{"formula": "decomposition of adsorbed CCHC to adsorbed CHC and adsorbed atomic carbon on the Ru(0001) surface", "xc": "harmonic transition-state theory on RPBE//rev-vdW-DF2", "log10 of the forward rate constant in s⁻¹ at 200 °C": 3.7, "log10 of the forward rate constant in s⁻¹ at 300 °C": 5.5, "log10 of the forward rate constant in s⁻¹ at 400 °C": 6.7, "common logarithm of the rate constant of the back reaction in s⁻¹ per site, at 300 °C and unit coverages": 2.3}
{"formula": "CH3CCHC(CH2)O* → CH3CCHCCH2* + O* on Ni/Si-terminated NiSi(111)", "xc": "harmonic transition-state theory on RPBE//rev-vdW-DF2", "log10 of the forward rate constant in s⁻¹ at 200 °C": 4.2, "log10 of the forward rate constant in s⁻¹ at 300 °C": 5.9, "log10 of the forward rate constant in s⁻¹ at 400 °C": 7.1, "common logarithm of the rate constant of the back reaction in s⁻¹ per site, at 300 °C and unit coverages": -6.6}
{"formula": "the reaction SiH2N(C(CH3)(NCH3))(CH3)* → Me-amd* + SiH2* on Sc/Si-terminated ScSi(010) (axes c < a < b)", "case": "Me-amd: N,N'-dimethylacetamidinate", "xc": "harmonic transition-state theory on r²SCAN+rVV10//rev-vdW-DF2", "remark": "the same calculation in rev-vdW-DF2 missed its lab check on barriers; the program warned about an electronic state", "log10 of the forward rate constant in s⁻¹ at 200 °C": 12.5, "log10 of the forward rate constant in s⁻¹ at 300 °C": 12.5, "log10 of the forward rate constant in s⁻¹ at 400 °C": 12.6, "common logarithm of the rate constant of the back reaction in s⁻¹ per site, at 300 °C and unit coverages": 2.9}
{"formula": "Ta(CH3O)_ads → Ta_ads + CH3O_ads step on the Si-terminated TaSi2(10-12) surface", "xc": "harmonic transition-state theory on rev-vdW-DF2", "remark": "this method missed its lab check on barriers; the saddle has no imaginary mode on a rigid slab; the barrier may be too low, as DFT didn't follow the whole path", "log10 of the forward rate constant in s⁻¹ at 200 °C": -7.7, "log10 of the forward rate constant in s⁻¹ at 300 °C": -4.4, "log10 of the forward rate constant in s⁻¹ at 400 °C": -2.0, "common logarithm of the rate constant of the back reaction in s⁻¹ per site, at 300 °C and unit coverages": 6.1}
{"formula": "CH3O* -> CH3* + O* on δ-Ni2Si(100) with Ni termination, in the b < a < c setting", "xc": "harmonic transition-state theory on RPBE//rev-vdW-DF2", "log10 of the forward rate constant in s⁻¹ at 200 °C": -1.3, "log10 of the forward rate constant in s⁻¹ at 300 °C": 1.2, "log10 of the forward rate constant in s⁻¹ at 400 °C": 2.9, "common logarithm of the rate constant of the back reaction in s⁻¹ per site, at 300 °C and unit coverages": -1.5}
{"formula": "the reaction AlH3(N(CH3)3)* → AlH3* + N(CH3)3* on Co(0001)", "xc": "harmonic transition-state theory on optB88-vdW//rev-vdW-DF2", "remark": "the same calculation in rev-vdW-DF2 missed its lab check on barriers; it probably has a faster way to split; no saddle, and the path may rise further", "log10 of the forward rate constant in s⁻¹ at 200 °C": -2.3, "log10 of the forward rate constant in s⁻¹ at 300 °C": 0.5, "log10 of the forward rate constant in s⁻¹ at 400 °C": 2.5, "common logarithm of the rate constant of the back reaction in s⁻¹ per site, at 300 °C and unit coverages": 7.4, "reactive sticking coefficient at 300 °C (log10)": 0.0}
{"formula": "the reaction Mo(HN(CH3)2)(N(CH3)2)2(NH)* → Mo(N(CH3)2)2(NH)* + HN(CH3)2* on Mo/N-terminated β-Mo2N(001)", "xc": "harmonic transition-state theory on r²SCAN+rVV10//rev-vdW-DF2", "remark": "the same calculation in rev-vdW-DF2 missed its lab check on barriers; the barrier may be too low, as DFT didn't follow the whole path", "log10 of the forward rate constant in s⁻¹ at 200 °C": 3.1, "log10 of the forward rate constant in s⁻¹ at 300 °C": 5.1, "log10 of the forward rate constant in s⁻¹ at 400 °C": 6.5, "common logarithm of the rate constant of the back reaction in s⁻¹ per site, at 300 °C and unit coverages": 1.6}
{"formula": "formation of Al(N(CH3)2)* and F* from Al(N(CH3)2)F* on the NiAl(110) surface terminated by aluminum and nickel", "xc": "harmonic transition-state theory on r²SCAN+rVV10//rev-vdW-DF2", "remark": "the same calculation in rev-vdW-DF2 missed its lab check on barriers", "log10 of the forward rate constant in s⁻¹ at 200 °C": 1.3, "log10 of the forward rate constant in s⁻¹ at 300 °C": 3.5, "log10 of the forward rate constant in s⁻¹ at 400 °C": 5.0, "common logarithm of the rate constant of the back reaction in s⁻¹ per site, at 300 °C and unit coverages": 12.7}
{"formula": "elementary step O3* + * → O2* + O* on Ir(111)", "xc": "harmonic transition-state theory on RPBE//rev-vdW-DF2", "remark": "it probably has a faster way to split; no saddle, as the path falls straight to the products", "log10 of the forward rate constant in s⁻¹ at 200 °C": 12.0, "log10 of the forward rate constant in s⁻¹ at 300 °C": 12.1, "log10 of the forward rate constant in s⁻¹ at 400 °C": 12.1, "common logarithm of the rate constant of the back reaction in s⁻¹ per site, at 300 °C and unit coverages": -5.4, "reactive sticking coefficient at 300 °C (log10)": 0.0}
{"formula": "reaction AlH2(EtCp)* → AlH(EtCp)* + H* on Al/Co-terminated CoAl(110)", "xc": "harmonic transition-state theory on optB88-vdW//rev-vdW-DF2", "remark": "the same calculation in rev-vdW-DF2 missed its lab check on barriers", "log10 of the forward rate constant in s⁻¹ at 200 °C": 12.7, "log10 of the forward rate constant in s⁻¹ at 300 °C": 12.8, "log10 of the forward rate constant in s⁻¹ at 400 °C": 12.8, "common logarithm of the rate constant of the back reaction in s⁻¹ per site, at 300 °C and unit coverages": 13.0, "reactive sticking coefficient at 300 °C (log10)": 0.0}
{"formula": "splitting of chemisorbed CH3CCH into adsorbed CH3CC and a hydrogen adatom on Si-terminated MoSi2(112) with the tetragonal structure", "xc": "harmonic transition-state theory on RPBE//rev-vdW-DF2", "log10 of the forward rate constant in s⁻¹ at 200 °C": 4.3, "log10 of the forward rate constant in s⁻¹ at 300 °C": 5.9, "log10 of the forward rate constant in s⁻¹ at 400 °C": 7.0, "reactive sticking coefficient at 300 °C (log10)": -1.6}
{"formula": "surface reaction HI(ads) → H(ads) + I(ads) on Si-terminated NbSi2(10-12)", "xc": "harmonic transition-state theory on RPBE//rev-vdW-DF2", "remark": "the surface itself rearranges", "log10 of the forward rate constant in s⁻¹ at 200 °C": 11.3, "log10 of the forward rate constant in s⁻¹ at 300 °C": 11.6, "log10 of the forward rate constant in s⁻¹ at 400 °C": 11.8, "common logarithm of the rate constant of the back reaction in s⁻¹ per site, at 300 °C and unit coverages": -1.8, "reactive sticking coefficient at 300 °C (log10)": -4.4}
{"formula": "surface reaction CH2C(O)CCHCHC(ads) + O(ads) → CHC(O)CCHCHC(ads) + OH(ads) on Rh(211)", "xc": "harmonic transition-state theory on r²SCAN+rVV10//rev-vdW-DF2", "remark": "the same calculation in rev-vdW-DF2 missed its lab check on barriers; the slab's lower magnetic state isn't used", "log10 of the forward rate coefficient in s⁻¹ per surface site at 200 °C, for unit coverages of the reactants": -0.3, "log10 of the forward rate coefficient in s⁻¹ per surface site at 300 °C, for unit coverages of the reactants": 2.0, "log10 of the forward rate coefficient in s⁻¹ per surface site at 400 °C, for unit coverages of the reactants": 3.6, "common logarithm of the rate constant of the back reaction in s⁻¹ per site, at 300 °C and unit coverages": -0.5}
{"formula": "the reaction Al(CH3CH(CH2)CH3)(CH3)* → Al(CH3)* + CH3CH(CH2)CH3* on Al-terminated Al3Ta(110)", "xc": "harmonic transition-state theory on r²SCAN+rVV10//rev-vdW-DF2", "remark": "the same calculation in rev-vdW-DF2 missed its lab check on barriers; no saddle was found on the path", "log10 of the forward rate constant in s⁻¹ at 200 °C": 10.3, "log10 of the forward rate constant in s⁻¹ at 300 °C": 11.1, "log10 of the forward rate constant in s⁻¹ at 400 °C": 11.7, "common logarithm of the rate constant of the back reaction in s⁻¹ per site, at 300 °C and unit coverages": 13.1}
{"formula": "RuH2(PF3)4* → RuH(PF3)4* + H* step on ruthenium/silicon-terminated CsCl-type RuSi(110)", "xc": "harmonic transition-state theory on RPBE//rev-vdW-DF2", "remark": "the reactant is unbound in this method, so this means little", "log10 of the forward rate constant in s⁻¹ at 200 °C": 9.1, "log10 of the forward rate constant in s⁻¹ at 300 °C": 9.8, "log10 of the forward rate constant in s⁻¹ at 400 °C": 10.2}
{"formula": "the reaction Ru(acac)2(CO)* → Ru(acac)(CO)* + acac* on Al-terminated RuAl(100)", "case": "acac: acetylacetonate", "xc": "harmonic transition-state theory on r²SCAN+rVV10//rev-vdW-DF2", "remark": "the same calculation in rev-vdW-DF2 missed its lab check on barriers; no saddle was found on the path", "log10 of the forward rate constant in s⁻¹ at 200 °C": 7.7, "log10 of the forward rate constant in s⁻¹ at 300 °C": 8.6, "log10 of the forward rate constant in s⁻¹ at 400 °C": 9.3, "common logarithm of the rate constant of the back reaction in s⁻¹ per site, at 300 °C and unit coverages": 8.9}
{"formula": "reaction between surface-bound H2 and F that leaves HF and H adsorbed on an IrSi(011) surface terminated by silicon (axis lengths b < a < c)", "xc": "harmonic transition-state theory on rev-vdW-DF2", "remark": "this method missed its lab check on barriers", "log10 of the forward rate coefficient in s⁻¹ per surface site at 200 °C, for unit coverages of the reactants": -5.0, "log10 of the forward rate coefficient in s⁻¹ per surface site at 300 °C, for unit coverages of the reactants": -2.5, "log10 of the forward rate coefficient in s⁻¹ per surface site at 400 °C, for unit coverages of the reactants": -0.8, "common logarithm of the rate constant of the back reaction in s⁻¹ per site, at 300 °C and unit coverages": 8.2}
{"formula": "CH3C(CH)CH* → CH3C(C)CH* + H* on Al/Sc-terminated Al3Sc(111)", "xc": "harmonic transition-state theory on rev-vdW-DF2", "remark": "this method missed its lab check on barriers", "log10 of the forward rate constant in s⁻¹ at 200 °C": -0.4, "log10 of the forward rate constant in s⁻¹ at 300 °C": 2.0, "log10 of the forward rate constant in s⁻¹ at 400 °C": 3.7, "common logarithm of the rate constant of the back reaction in s⁻¹ per site, at 300 °C and unit coverages": 5.1}
{"formula": "reaction WO(Cp)* → WO* + (Cp)* on W(110)", "xc": "harmonic transition-state theory on optB88-vdW//rev-vdW-DF2", "remark": "the same calculation in rev-vdW-DF2 missed its lab check on barriers", "log10 of the forward rate constant in s⁻¹ at 200 °C": 2.3, "log10 of the forward rate constant in s⁻¹ at 300 °C": 4.0, "log10 of the forward rate constant in s⁻¹ at 400 °C": 5.2, "common logarithm of the rate constant of the back reaction in s⁻¹ per site, at 300 °C and unit coverages": 8.4}
{"formula": "AlH(CH3)F* → Al(CH3)F* + H* on Al/Ir-terminated IrAl(110)", "xc": "harmonic transition-state theory on RPBE//rev-vdW-DF2", "remark": "a bond is so stretched that an adsorbate may be little more than its pieces; no saddle was found on the path", "log10 of the forward rate constant in s⁻¹ at 200 °C": 11.6, "log10 of the forward rate constant in s⁻¹ at 300 °C": 12.0, "log10 of the forward rate constant in s⁻¹ at 400 °C": 12.3}
{"formula": "the reaction CH3C* → CH3* + C* on Si/Ti-terminated C54-TiSi2(131) (axes a < b < c)", "xc": "harmonic transition-state theory on optB88-vdW//rev-vdW-DF2", "remark": "the same calculation in rev-vdW-DF2 missed its lab check on barriers; the surface itself rearranges", "log10 of the forward rate constant in s⁻¹ at 200 °C": -0.1, "log10 of the forward rate constant in s⁻¹ at 300 °C": 2.3, "log10 of the forward rate constant in s⁻¹ at 400 °C": 4.0, "common logarithm of the rate constant of the back reaction in s⁻¹ per site, at 300 °C and unit coverages": 5.6}
{"formula": "formation of PtCl(CO)2* and HCl* from PtCl2(CO)2* and H* on the Si-terminated (011) facet of PtSi (unit cell with b < a < c)", "xc": "harmonic transition-state theory on r²SCAN+rVV10//rev-vdW-DF2", "remark": "the same calculation in rev-vdW-DF2 missed its lab check on barriers; a pose with a barely broken bond is lower; further bonds break past the saddle", "log10 of the forward rate coefficient in s⁻¹ per surface site at 200 °C, for unit coverages of the reactants": 3.9, "log10 of the forward rate coefficient in s⁻¹ per surface site at 300 °C, for unit coverages of the reactants": 5.5, "log10 of the forward rate coefficient in s⁻¹ per surface site at 400 °C, for unit coverages of the reactants": 6.7}
{"formula": "CH3CCH_ads → CH3CC_ads + H_ads on silicon-terminated NiSi2(111)", "xc": "harmonic transition-state theory on r²SCAN+rVV10//rev-vdW-DF2", "remark": "the same calculation in rev-vdW-DF2 missed its lab check on barriers", "log10 of the forward rate constant in s⁻¹ at 200 °C": -1.2, "log10 of the forward rate constant in s⁻¹ at 300 °C": 1.4, "log10 of the forward rate constant in s⁻¹ at 400 °C": 3.3, "common logarithm of the rate constant of the back reaction in s⁻¹ per site, at 300 °C and unit coverages": 6.7, "reactive sticking coefficient at 300 °C (log10)": -0.1}
{"formula": "SiBr2CH3(ads) → SiBrCH3(ads) + Br(ads) on HfSi(210) (Si termination, b < c < a setting)", "xc": "harmonic transition-state theory on rev-vdW-DF2", "remark": "this method missed its lab check on barriers", "log10 of the forward rate constant in s⁻¹ at 200 °C": 12.1, "log10 of the forward rate constant in s⁻¹ at 300 °C": 12.2, "log10 of the forward rate constant in s⁻¹ at 400 °C": 12.3, "common logarithm of the rate constant of the back reaction in s⁻¹ per site, at 300 °C and unit coverages": 10.4}